DFT results

bare α-Al2O3(0001), surface Al atom (bonded to 3 O, and to C and Co of the adsorbate; 0.5 Å above the adsorbate-free surface's top heavy atom) beside intact adsorbed dicobalt hexacarbonyl tert-butylacetylene, coverage 0.73 per nm² | PBEsol ΔSCF on r²SCAN+rVV10 geometries (remark: its lab check passed, but had no case like this; a bond of the surface opens) | Al 2p3/2 binding energy shift relative to the substrate peak: 0.60 eV
(2×2)-O_hcp/Ru(0001) at θ_O = 0.25, Al atom (bonded to C and 2 Cl, and to O of the surface) of intact adsorbed AlMeCl2, adsorption density 0.99 nm⁻² | RPBE ΔSCF on r²SCAN+rVV10 geometries (remark: not checked against measurements) | core-level Al 2p3/2 binding-energy shift (relative to Al bonded to C and 2 Cl in gaseous AlMeCl2, after adding the adsorbate-free surface's work function): -2.19 eV
pristine AlN (10-10) facet, surface Al atom (bonded to 3 N, and to F of the adsorbate; 0.1 Å below the adsorbate-free surface's top heavy atom) beside reacted hexafluoroacetylacetone (enol) (split into C5H2F5O2 (on Al and N) and F (on Al)), adsorption density 1.08 nm⁻² | r²SCAN ΔSCF on r²SCAN+rVV10 geometries (remark: its lab check passed, but had no case like this; other products may be lower) | Al 2p3/2 binding energy shift relative to the substrate peak: 0.90 eV | initial-state term of ΔEB(Al 2p3/2) relative to the substrate line: 0.66 eV | core-hole screening contribution to the Al 2p3/2 BE shift relative to the substrate signal: 0.24 eV
(2×1)-reconstructed Si(100) surface with each dimer atom capped by one F, Al atom (bonded to 3 C, and to F of the surface) of intact adsorbed AlMe3, adsorption density 0.85 nm⁻² | PBEsol ΔSCF on r²SCAN+rVV10 geometries (remark: not checked against measurements; at best metastable, as a reacted form is lower) | ΔBE(Al 2p3/2) vs. Al bonded to 3 C in AlMe3(g): -1.31 eV